compound & symmetry & system & method & remark & result \\
\hline
β-phase ZrF$_{4}$(100) with a single added ZrF$_{4}$ unit & - & reaction Zr(en)* + 4 F* → ZrF4(en)(g) (en = ethylenediamine) at the added Zr atom (originally bonded to 6 F), 1.54 nm² surface cell & r²SCAN+rVV10 & not checked against measurements & etch product desorption energy 3.38 eV \\
hafnon (hafnium orthosilicate) & - & La on the Hf site, μ$_{tot}$(q = 0) = 1 μB, μ$_{tot}$(q = -1) = 0 μB & DD-r²SCAN & such values missed their lab check & vertical optical emission energy, conduction band to defect, charge 0 before capture 5.59 eV; vertical absorption energy for exciting an electron from the defect at charge -1 to the conduction band 8.32 eV; vertical optical emission energy, defect to valence band, charge -1 before capture 0.26 eV; vertical photoionization energy for hole emission from charge state 0 3.00 eV \\
an extra Mg atom in amorphous SiOₓ with x = 1.75 & - & charge 0, mean over cells' lowest sites & HSE06 on r²SCAN geometries & not checked against measurements; the glass is a bond-switching model & formation energy with μ_Mg set to the energy of an isolated Mg atom -0.52 eV \\
anatase TiO$_{2}$(101), bare & - & reaction MeOH → OMe* + H* (dissociative adsorption), 1.16 nm² supercell & r²SCAN+rVV10 & charges from the smooth valence density & AIM charge of the reacting Ti atom in the transition structure 2.34 e; AIM charge of the reacting H atom in the transition structure 0.65 e \\
fluorinated wurtzite ZnO(10$\bar{1}$0) slab, 11.9 F per nm² & - & O atom (bonded to Ru, and to Zn of the surface) of intact adsorbed RuO4, adsorption density 0.75 nm⁻² & r²SCAN ΔSCF on r²SCAN+rVV10 geometries & not checked against measurements; the surface is metastable, as it has a lower form; less sure, as electrons probably drifted into a level that the hole pulls down & O 1s BE shift (reference: O attached to Ru in RuO$_{4}$ vapor) -1.12 eV; final-state relaxation contribution to the O 1s chemical shift from oxygen bonded to ruthenium in the free RuO$_{4}$ molecule -2.17 eV \\
amorphous ZrSiO4 & - & reaction Si-O + NH3 → Si-NH2 + H-O of one molecule with one Si-O bond, at one 1.68 Å bond picked as typical, with the attacked Si bonded to 4 O, and the leaving O to 2 Si and 1 Zr at angles of 87° and 123° to the bond, with the molecule beside it, before it reacts & r²SCAN+rVV10 & a learned potential made the glass; other bonds change too & partial charge of the attacked silicon from Bader analysis 3.23 e; atoms-in-molecules (AIM) net charge of the leaving oxygen -1.64 e; AIM charge on the nitrogen atom from the reactant molecule -1.29 e; net atomic charge of the transferred H from Bader analysis 0.47 e \\
hexagonal Ti$_{2}$AlC & P6$_{3}$/mmc & vacancy-mediated migration of Na, Al-site substitutional–vacancy pair, vacancy also on the Al site & optB86b-vdW on r²SCAN geometries & the same calculation in r2SCAN missed its lab check; a structure wasn't relaxed in its final electronic state & activation energy for diffusion with a frozen-in vacancy concentration 0.71 eV \\
monoclinic hafnium dioxide & P2$_{1}$/c & La-Li pair (La$_{Hf}$–Li$_{i}$), charge +1, spin 1/2, about C1 symmetry, nucleus: La with 7 O at 2.23 to 2.47 Å, part of the defect, 4.44 Å from the atom with the most spin & r²SCAN on HSE06 geometries & the isotropic part lacks core polarization & isotropic part of the ¹³⁹La hyperfine tensor 75.3 MHz; anisotropic ¹³⁹La hyperfine coupling constant b (A∥ = a + 2b) 23.6 MHz \\
a single W adatom on two layers of pseudomorphic Mo on Ru(0001) & - & - & RPBE & not checked against measurements; the adatom is partly embedded, or the surface buckles under it; the added element's arrangement is assumed & adatom migration barrier for hopping in the most favorable direction 0.394 eV; second-lowest directional hopping barrier for surface diffusion 0.397 eV \\
amorphous In-Ga oxide (In:Ga = 1:2) & - & Ga atom (bonded to 4 O; 3.52 Å from the defect) at an O vacancy (charge +2; the missing O was bonded to 2 Ga; nearest metals Ga at 2.2 Å, Ga at 2.7 Å, Ga at 2.9 Å, In at 3.4 Å and In at 3.5 Å) & r2SCAN & such values missed their lab check; a learned potential made the glass & ⁷¹Ga C_Q -15.5 MHz; EFG asymmetry parameter η 0.44 \\
hydroxylated α-Al$_{2}$O$_{3}$(0001) with a bridging OH density of 15.3 nm⁻² & - & gain peak (mostly the O-H stretch of weakly hydrogen-bonded OH bonded to two Al) in the infrared difference spectrum (after less before, reacting groups only, field normal to the surface, 20 cm-1 line width) of the step O-SiMe3* + TiCl4 → O-TiCl3* + SiMe3Cl (earlier: SiMe3(NMe2) binds at O-H and loses NMe2 as HNMe2), cell area 1.4 nm² & r²SCAN+rVV10 & such values missed their lab check in r2SCAN+rVV10; the product may have lower forms & harmonic frequency ω 3684 1/cm \\
TiN(111) capped by a complete NH layer occupying the next N layer's sites & - & reaction N-H* + Si2Cl6 → N-Si(SiCl3)Cl2* + HCl (first ligand exchange; SiCl3 = trichlorosilyl), 0.93 nm² surface cell & rev-vdW-DF2//r²SCAN+rVV10 & not checked against measurements & adsorption energy before reaction (negative if bound) -0.46 eV; energy change on going from the separated reactants to the separated products 0.58 eV; best-site reaction energy including product desorption, from separated reactants to separated products (best of the sites found) -0.64 eV; reaction energy from separated reactants to adsorbed products, before desorption 0.33 eV; E$_{des}$ (product) 0.25 eV \\
GaN (P63mc) with Hf on 6.25% of the Ga sites (2.7×10²¹ cm⁻³) & - & periodic array of neutral dopants, at the undoped r2SCAN lattice, no spin-orbit coupling & HSE06 on r²SCAN geometries & this method missed its lab check; the mass is rough, as the band is strongly mixed & m*$_{opt}$ (electrons) 0.669 m₀; ω$_{p}$ (unscreened) 2.38 eV \\
hexagonal lanthanum(III) oxide & - & vanadium on the La site, charge +1, spin 1/2, about Cs symmetry, nucleus: O with 1 V at 1.83 Å and 3 La at 2.41 Å, 1.83 Å from the atom with the most spin & PBEsol on HSE06 geometries & - & ¹⁷O Fermi contact term 1.79 MHz; electron–nuclear dipolar coupling constant T for ¹⁷O (A∥ = A$_{iso}$ + 2T) -9.46 MHz; ¹⁷O quadrupole coupling constant -2.35 MHz; Voronoi spin population of the atom 0.045 electrons \\
WC & P-6m2 & free-standing 1.28 nm thick (0001) film, 9 atomic layers, both faces W-terminated, with 6.8 N atoms/nm² adsorbed in an ordered layer on the top face, 300 K, current along [1-100] & PBEsol on rescaled r²SCAN geometries & not checked against measurements & ballistic conductance per unit width at E − E$_{F}$ = -0.2 eV 7.95 G₀/nm; ballistic conductance per unit width at E − E$_{F}$ = -0.1 eV 7.92 G₀/nm; ballistic conductance per unit width at E − E$_{F}$ = +0.1 eV 7.33 G₀/nm; ballistic conductance per unit width at E − E$_{F}$ = +0.2 eV 6.17 G₀/nm \\
tetragonal MgZnSe$_{2}$ & P$\bar{4}$m2 & Ge on the Zn site, atomically ordered alloy, growth limit most favourable to defect formation, germanium and zinc chemical potentials of 0 and -1.13 eV, respectively, measured from the elements & r²SCAN+rVV10 with HSE06 band edges & not checked against measurements & formation energy (charge +2, Fermi level at VBM) -1.44 eV; formation energy (charge +1, Fermi level at VBM) -0.34 eV; formation energy (charge 0, Fermi level at VBM) 1.09 eV; formation energy (charge -1, Fermi level at VBM) 4.33 eV; formation energy with the Fermi level at midgap 1.09 eV \\